According to HSE06 (partly with r2SCAN force constants) + T-matrix and Boltzmann transport, interstitial Na in MgO (space group Fm-3m) (charge +1, no free-carrier scattering, 1e20 defects/cm³, 300 K, relaxation-time approximation) (remark: the same calculation in r2SCAN missed its lab check on dopants that give free carriers; the defect's scattering is probably a little low; may not be converged in the phonon mesh) has a phonon frequency (below which 50% of the heat is carried) of 6.3 THz and a phonon mean free path (below which 50% of the heat is carried) of 26 nm.